Computed values

compound	space group	method	heat of formation [eV/atom]
Co4Ni3Pt2Cu	Cm	PET-OMat-S (machine-learned potential)	-0.01